## zirconium copper silicide Zr<sub>2</sub>CuSi (Pnma, No. 62)
r2SCAN results
volumetric mass density: 6.49 g/cm^3
decomposition energy ΔE<sub>d</sub> (compound minus competing phases): 41 meV atom⁻¹
crystal binding energy relative to isolated atoms: 5.60 eV per atom
total DOS at the Fermi energy: 0.72 per eV per atom

## thallium mercury cadmium telluride Tl<sub>2</sub>HgCd<sub>3</sub>Te<sub>5</sub> (Pm, No. 6)
r2SCAN results
r2SCAN-calculated ε<sub>inf</sub>: 10.56

## AlCr2TiN4 (Imma)
r2SCAN results
formation energy from the elements: -1.21 eV per atom

## ZrNbO<sub>3</sub>N (P2<sub>1</sub>, No. 4)
r2SCAN results
B<sub>0</sub>: 214 GPa

## chromium ruthenium oxide CrRu<sub>3</sub>O<sub>8</sub> (Cmmm, No. 65)
r2SCAN results
volumetric mass density: 6.49 g/cm^3
decomposition energy ΔE<sub>d</sub> (compound minus competing phases): 1 meV atom⁻¹
crystal binding energy relative to isolated atoms: 5.19 eV per atom
total DOS at the Fermi energy: 0.25 per eV per atom

## calcium cadmium chloride CaCd<sub>2</sub>Cl<sub>6</sub> (C2/m, No. 12)
r2SCAN results
volumetric mass density: 3.26 g/cm^3
decomposition energy ΔE<sub>d</sub> (compound minus competing phases): 14 meV atom⁻¹
crystal binding energy relative to isolated atoms: 3.15 eV per atom

## CaS3O9 (C2)
GW (G₀W₀@r2SCAN) results
computed band gap: 6.65 eV

## molybdenum oxide Mo<sub>4</sub>O<sub>5</sub> (I4<sub>1</sub>/amd, No. 141), (110) facet
r2SCAN results
γ<sub>surf</sub>: 1.56 J m-2

## Cr-Rh-Sn compound CrRhSn<sub>2</sub> (P2<sub>1</sub>, No. 4)
r2SCAN results
V/N: 18.1 Å3/atom

## MgPt3Al5 (Imm2)
r2SCAN results
volumetric mass density: 7.84 g/cm^3
decomposition energy ΔE<sub>d</sub> (compound minus competing phases): 48 meV atom⁻¹
crystal binding energy relative to isolated atoms: 4.99 eV per atom
total DOS at the Fermi energy: 0.38 per eV per atom

## Ti-Ta-Fe-Al compound TiTa<sub>15</sub>Fe<sub>32</sub>Al<sub>16</sub> (Im-3m, No. 229)
r2SCAN results
magnetization M: 0.00 μB/atom

## BaZnSbTe<sub>4</sub> (P2<sub>1</sub>/m, No. 11)
r2SCAN results
magnetization M: 0.00 μB/atom